Simulation summary

crystal & space group & method & net magnetic moment [μB/atom] \\
\hline
YSBr & Pmmn & HSE06+D3 & 0.00 \\